Computed values

LAK on r2SCAN geometries run on low-density a-InGaZnO4 (ρ = 5.53 g/cm³), H atom (neighbours Ga at 1.66 Å (which has 3 O), In at 1.92 Å (5 O); nearest O at 2.65 and 2.83 Å) at an O vacancy holding one H (charge +1; as H on metal; the missing O was bonded to 2 In and 1 Ga; nearest metals Ga at 2.0 Å, In at 2.1 Å, In at 2.7 Å, Ga at 3.0 Å and Zn at 3.3 Å) (remark: such values missed their lab check, which had only other elements; a learned potential made the glass) finished: quadrupole coupling C_Q of ²H = 0.069 MHz, field-gradient asymmetry η = 0.37